{"formula": "cubic ordered Mg0.75Cd0.25Te", "sg": "P-43m", "case": "Ti_{Cd} defect, chemically ordered alloy", "xc": "HSE06 hybrid DFT", "remark": "this method missed its lab check on levels", "zero-phonon line for electron capture in charge state +1 [eV]": 1.68, "relaxation energy E_rel (electron capture, initial charge +1) [eV]": 0.30, "average phonon energy ⟨ħω⟩ for electron trapping at a defect of charge +1 [meV]": 25, "lower bound on the electron–phonon coupling strength (Huang–Rhys S) for electron capture at defect charge +1": 12.0, "classical barrier for nonradiative electron capture in the +1 charge state [eV]": 1.56, "emission maximum assuming radiative electron capture by a center of charge +1 [eV]": 1.38}
{"formula": "macedonite (PbTiO3)", "case": "Rh_{Pb} defect", "xc": "HSE06 hybrid DFT", "zero-phonon line for electron capture in charge state 0 [eV]": 1.69, "relaxation energy E_rel (electron capture, initial charge 0) [eV]": 0.60, "average phonon energy ⟨ħω⟩ for electron trapping at a defect of charge 0 [meV]": 56, "lower bound on the electron–phonon coupling strength (Huang–Rhys S) for electron capture at defect charge 0": 10.7, "classical barrier for nonradiative electron capture in the 0 charge state [eV]": 0.50, "emission maximum assuming radiative electron capture by a center of charge 0 [eV]": 1.09}